According to r2SCAN, monoclinic Sr2Pd6AuGe in C2/m, monoclinic has an Au NQCC (absolute value) of 438 MHz and a position of the highest-frequency peak in the gold NQR spectrum of 221 MHz.

At the r2SCAN+rVV10 level, monoclinic LiHgInBr4 in C2/m, monoclinic shows a Hg NQCC (absolute value) of 11.8 MHz and a position of the highest-frequency peak in the mercury NQR spectrum of 6.25 MHz.

According to r2SCAN, rhombohedral CsPd2Hg in R-3m, rhombohedral has a Pd NQCC (absolute value) of 62.6 MHz, a position of the highest-frequency peak in the palladium NQR spectrum of 18.8 MHz, a main component V_zz of the EFG tensor at Hg of 50.0 ×10²¹ V/m², a Hg quadrupolar asymmetry parameter η_Q of 0.00, a Hg NQCC (absolute value) of 468 MHz and a position of the highest-frequency peak in the mercury NQR spectrum of 234 MHz.

At the r2SCAN level, tetragonal EuIrSi3 in I4mm, tetragonal shows an Ir NQCC (absolute value) of 162 MHz and a position of the highest-frequency peak in the iridium NQR spectrum of 81.0 MHz.

At the r2SCAN level, hexagonal LaPdHg in P-62m, hexagonal shows a Hg NQCC (absolute value) of 27.9 MHz and a position of the highest-frequency peak in the mercury NQR spectrum of 15.9 MHz.

At the r2SCAN level, orthorhombic NiIrSi2 in Pmm2, orthorhombic shows an Ir NQCC (absolute value) of 267 MHz and a position of the highest-frequency peak in the iridium NQR spectrum of 147 MHz.

According to r2SCAN, orthorhombic Y2NiIrGa4 in Amm2, orthorhombic has an Ir NQCC (absolute value) of 151 MHz and a position of the highest-frequency peak in the iridium NQR spectrum of 75.4 MHz.

At the r2SCAN level, orthorhombic Sc4CoIn in Immm, orthorhombic shows an In NQCC (absolute value) of 166 MHz and a position of the highest-frequency peak in the indium NQR spectrum of 27.4 MHz.

At the r2SCAN+rVV10 level, monoclinic Ba2HgBr6 in P21/c, monoclinic shows a Hg NQCC (absolute value) of 207 MHz and a position of the highest-frequency peak in the mercury NQR spectrum of 109 MHz.

At the r2SCAN+rVV10 level, rhombohedral Ba2SrAs in R3m, rhombohedral shows an As NQCC (absolute value) of 28.2 MHz and a position of the highest-frequency peak in the arsenic NQR spectrum of 14.1 MHz.

According to r2SCAN, hexagonal Ba3AuIn3Ge2 in P-62m, hexagonal has an Au NQCC (absolute value) of 67.3 MHz and a position of the highest-frequency peak in the gold NQR spectrum of 33.6 MHz.

According to r2SCAN, tetragonal La2Cu4AuSn3 in P-4m2, tetragonal has an Au NQCC (absolute value) of 262 MHz and a position of the highest-frequency peak in the gold NQR spectrum of 131 MHz.

At the r2SCAN level, triclinic Na2HgCdF8 in P-1, triclinic shows a Hg NQCC (absolute value) of 96.5 MHz and a position of the highest-frequency peak in the mercury NQR spectrum of 52.2 MHz.

According to r2SCAN, tetragonal La2Ni4IrSn3 in P-4m2, tetragonal has an Ir NQCC (absolute value) of 57.3 MHz and a position of the highest-frequency peak in the iridium NQR spectrum of 28.7 MHz.

According to r2SCAN, Y8NiAu2 in C2/m has an Au NQCC (absolute value) of 288 MHz and a position of the highest-frequency peak in the gold NQR spectrum of 152 MHz.

At the r2SCAN level, tetragonal Cu4Au4Ga in I4/mmm, tetragonal shows an Au NQCC (absolute value) of 93.1 MHz and a position of the highest-frequency peak in the gold NQR spectrum of 46.6 MHz.

At the r2SCAN level, Hf4VIr3 in I4/mmm shows a V NQCC (absolute value) of 0.108 MHz.

According to r2SCAN+rVV10, monoclinic Ba6Au2AsI3 in C2/m, monoclinic has an As NQCC (absolute value) of 23.8 MHz and a position of the highest-frequency peak in the arsenic NQR spectrum of 13.1 MHz.

At the r2SCAN+rVV10 level, triclinic KHg2AuBr8 in P-1, triclinic shows a Hg NQCC (absolute value) of 497 MHz, a position of the highest-frequency peak in the mercury NQR spectrum of 249 MHz, a main component V_zz of the EFG tensor at Au of -5.19 ×10²¹ V/m², an Au quadrupolar asymmetry parameter η_Q of 0.85, an Au NQCC (absolute value) of 68.7 MHz and a position of the highest-frequency peak in the gold NQR spectrum of 38.3 MHz.

At the r2SCAN level, tetragonal CaAu4Ga2 in I4/mmm, tetragonal shows an Au NQCC (absolute value) of 138 MHz, a position of the highest-frequency peak in the gold NQR spectrum of 77.0 MHz and a Ga quadrupolar asymmetry parameter η_Q of 0.00.

According to r2SCAN, orthorhombic Cs2AuIF8 in Immm, orthorhombic has an Au NQCC (absolute value) of 230 MHz and a position of the highest-frequency peak in the gold NQR spectrum of 116 MHz.

According to r2SCAN, tetragonal La5Ru2Au in I4/mcm, tetragonal has an Au NQCC (absolute value) of 140 MHz and a position of the highest-frequency peak in the gold NQR spectrum of 69.8 MHz.

According to r2SCAN+rVV10, hexagonal KHgAs in P63/mmc, hexagonal has a Hg NQCC (absolute value) of 456 MHz and a position of the highest-frequency peak in the mercury NQR spectrum of 228 MHz.

At the r2SCAN level, CoIr in Pnma shows an Ir NQCC (absolute value) of 56.8 MHz and a position of the highest-frequency peak in the iridium NQR spectrum of 28.5 MHz.

According to r2SCAN, monoclinic La2PdAu in P21/m, monoclinic has an Au NQCC (absolute value) of 235 MHz and a position of the highest-frequency peak in the gold NQR spectrum of 117 MHz.

According to r2SCAN, monoclinic Ca2Au2Ge in C2/c, monoclinic has an Au NQCC (absolute value) of 548 MHz and a position of the highest-frequency peak in the gold NQR spectrum of 279 MHz.

According to r2SCAN, monoclinic SrAu4 in C2/m, monoclinic has an Au NQCC (absolute value) of 210 MHz and a position of the highest-frequency peak in the gold NQR spectrum of 110 MHz.

According to r2SCAN, Ba2Ir2Sn in C2/c has an Ir NQCC (absolute value) of 189 MHz and a position of the highest-frequency peak in the iridium NQR spectrum of 97.7 MHz.

According to r2SCAN, monoclinic NiAuZn3 in P21/m, monoclinic has an Au NQCC (absolute value) of 61.7 MHz and a position of the highest-frequency peak in the gold NQR spectrum of 32.2 MHz.

At the r2SCAN level, HfTi2Pd2 in I4/mmm shows a Ti NQCC (absolute value) of 12.7 MHz, a position of the highest-frequency peak in the titanium NQR spectrum of 2.71 MHz, a main component V_zz of the EFG tensor at Pd of -7.03 ×10²¹ V/m², a Pd quadrupolar asymmetry parameter η_Q of 0.00, a Pd NQCC (absolute value) of 112 MHz and a position of the highest-frequency peak in the palladium NQR spectrum of 33.7 MHz.

At the r2SCAN level, tetragonal BaHg2O2Cl2 in P4/mbm, tetragonal shows a Hg NQCC (absolute value) of 526 MHz and a position of the highest-frequency peak in the mercury NQR spectrum of 263 MHz.

At the r2SCAN+rVV10 level, monoclinic RbHgAuS2 in P2/c, monoclinic shows a Hg NQCC (absolute value) of 166 MHz, a position of the highest-frequency peak in the mercury NQR spectrum of 85.5 MHz, a main component V_zz of the EFG tensor at Au of -55.9 ×10²¹ V/m², an Au quadrupolar asymmetry parameter η_Q of 0.19, an Au NQCC (absolute value) of 739 MHz and a position of the highest-frequency peak in the gold NQR spectrum of 372 MHz.